First-principles data

We ran r²SCAN on the O-O pair (O_{As}–O_{As}) in zinc-blende aluminum arsenide (F-43m) (charge +2, C2v symmetry, local vibrational mode: the 8th highest of 10 found about its light atoms, in a phonon gap) (remark: further local modes may be missing) and found that its share of the mode's kinetic energy (on a nearby As) is 0.02.